crystal	symmetry	case	theory	remark	result
Ta3Nb4Rh	P4/mmm	-	r²SCAN	-	D(E) averaged from about 0.2 eV below to about 0.2 eV above E_F 0.945 states/eV per atom
strontium disulfide	C2/c	neutral Sr vacancy, 24-site supercell, μ_Sr at the Sr-rich limit	DFT-LDA	doubtful: it includes the strain energy of another functional's geometry	E_form 6.65 eV
PtFe4	I4/m	(1 1 0) facet, film 4.6 angstroms in thickness	r²SCAN	-	mean nearest-neighbor separation 2.428 Å; slab thickness between the outermost nuclei 3.731 Å; shortest interatomic contact 2.392 Å
AlFeGe	P42/mmc	substitutional Ga impurity at the Al site, doped with 25% gallium	HSE12	-	D(E) averaged from about 0.4 eV below to about 0.4 eV above E_F 0.314 states/eV per atom
Sc3SeS2	Immm	neutral Sc vacancy (site 2 of 2), 30 atoms per supercell, pure elements as reference	optPBE-vdW	doubtful: it includes the strain energy of another functional's geometry	E_form 0.63 eV
rock-salt zirconium nitride	-	substitutional Pd impurity at the Zr site, sublattice concentration 1/16	MACE-MPA-0 (machine-learned potential)	-	substitution energy E_sub 4.52 eV
lead zirconate	P21/c	substitutional P impurity at the O site (next to 3 Zr), sublattice concentration 1/24	N12	-	net spin magnetisation per cell 1 μB; highest spin moment of any atom 0.230 μB
Rh8Ir	I4/mmm	(0 0 1) facet, film 3.8 angstroms in thickness	PBEsol+DMFT	-	largest lasting magnetic moment of any d shell in the paramagnetic regime 0.260 μB; largest instantaneous d-electron local moment 1.337 μB; m*/m_band 1.311
InLaF6	Fm-3m	neutral La-on-In antisite, 32 atoms per supercell, pure elements as reference	r2SCAN+D3(BJ)	-	E_form -4.61 eV
Sn3AuTe4	R3m	neutral Te vacancy (site 3 of 4), 32 atoms per supercell, pure elements as reference	r2SCAN+SOC	doubtful: it includes the strain energy of another functional's geometry	E_form 1.32 eV
ordered Ge1.5Si1.5N4	Cc	neutral Si vacancy (site 1 of 3), supercell of 28 atoms	PBE0	-	calculated largest eigenvalue gap in the neighborhood of the Fermi level 2.088 eV; calculated ε(lowest unoccupied) − ε(highest occupied) 0.000 eV; net spin magnetisation per cell 4 μB; highest spin moment of any atom 0.704 μB
RbAgO2	Pmmm	N substituting for O, 1 in 16	SevenNet-0 (machine-learned potential)	-	substitution energy E_sub 3.65 eV
Zn5MgO6	C2/m	(1 0 0) facet, film 12.8 angstroms in thickness	HSE	-	E_vac − E_VBM 5.85 eV
Nd2Fe2O3Se2	I4/mmm	-	PBEsol+DMFT	4f levels left out	calculated electronic band gap 1.72 eV
Cu3SbSe4	Pmn21	-	r²SCAN	-	lattice parameter a 7.968 Å; cell length b 6.886 Å; c-axis lattice parameter 6.595 Å
TaMgSrBaO6	F-43m	-	r²SCAN	-	D(E) averaged from about 0.4 eV below to about 0.4 eV above E_F 0.673 states/eV per atom
Mo2TiSe2Te4	P3m1	substitutional Sb impurity at the Te site (site 2 of 4), sublattice concentration 1/16	r2SCAN+rVV10	-	net spin magnetisation per cell 0.999 μB; highest spin moment of any atom 0.178 μB
full-Heusler Co2FeGe	-	substitutional Si impurity at the Co site, sublattice concentration 1/16	GGA-PBEsol	-	D(E) averaged from about 0.4 eV below to about 0.4 eV above E_F 1.003 states/eV per atom; degree of spin polarisation around E_F -60.01 %; net spin magnetisation per cell 39.67 μB; highest spin moment of any atom 2.791 μB
Zn2MnN3	Cmc21	-	WC	not the ground state	D(E) averaged from about 0.4 eV below to about 0.4 eV above E_F 0.311 states/eV per atom; degree of spin polarisation around E_F -14.64 %; highest spin moment of any atom 1.631 μB
Zn4PdPt5	P4/mmm	(1 0 1) facet, film 11.1 angstroms in thickness	PET-OMat-S (machine-learned potential)	-	surface energy γ 1.58 J/m²
VPt14Ni	P4/mmm	neutral Pt vacancy (site 5 of 5), 32-atom cell, from the pure elements	GGA-PBEsol	-	E_form 1.35 eV
Al3NiPtRh	P4mm	substitutional Fe impurity at the Al site (14-fold site), doped with 8.33% iron	GGA-PBEsol	-	D(E) averaged from about 0.4 eV below to about 0.4 eV above E_F 0.476 states/eV per atom; degree of spin polarisation around E_F -15.35 %; net spin magnetisation per cell 3.173 μB; highest spin moment of any atom 2.868 μB
MoW2Ni3P3	Amm2	-	GGA-PBEsol	-	D(E) averaged from about 0.4 eV below to about 0.4 eV above E_F 0.610 states/eV per atom; energy of mixing ΔE_mix (reference states: WNiP and MoNiP, both in space group P-62m) -2.302 meV atom⁻¹
ordered SnS0.25Se1.75	Cm	freestanding sheet, 1 monolayer	DFT-LDA	-	m_h* (harmonic average over directions) 0.334 m0
Cu5Pd7	C2/m	(1 0 0) facet, film 7.2 angstroms in thickness	vdW-DF-cx	doubtful: the cells may differ in a second way, such as a distortion that only some of them made, so their differences needn't come from the stated change	E_vac − E_F 5.09 eV
LaNi2SbN	Cmcm	-	r²SCAN	-	E_f -0.72 eV atom⁻¹
In2Pt	Fm-3m	substitutional Mn impurity at the Pt site, sublattice concentration 1/8	PBEsol+SOC	-	D(E) averaged from about 0.4 eV below to about 0.4 eV above E_F 0.440 states/eV per atom; net spin magnetisation per cell 3.277 μB; highest spin moment of any atom 3.258 μB; largest single-atom μ_orb (magnitude) 0.030 μB
In2Hf4BN	P-3m1	-	PET-MAD-S 1.6 (machine-learned potential)	-	Hill shear modulus 71.97 GPa; Hill-averaged Young's modulus 173.9 GPa; elastic tensor component C11 190.6 GPa; elastic tensor component C12 39.45 GPa; elastic tensor component C13 55.53 GPa; elastic tensor component C33 214.1 GPa
Fe3Mn	I4/mmm	(1 0 0) facet, film 6.9 angstroms in thickness	GGA-PBEsol	doubtful	E_vac − E_F 4.80 eV
WV2HfN2	P4mm	(1 1 0) facet, film 6.5 angstroms in thickness	r²SCAN	-	mean nearest-neighbor separation 2.051 Å; slab thickness between the outermost nuclei 4.683 Å; shortest interatomic contact 1.935 Å
Ga4PtIr3Sr2	P-4m2	substitutional Al impurity at the Ga site (site 1 of 3), sublattice concentration 1/16	GGA-PBEsol	-	D(E) averaged from about 0.4 eV below to about 0.4 eV above E_F 0.378 states/eV per atom
ordered Sn0.5Ge0.5	P63mc	(10-10) facet, 15.0 Å slab, dangling bonds saturated with H	GGA-PBEsol	-	EA 4.21 eV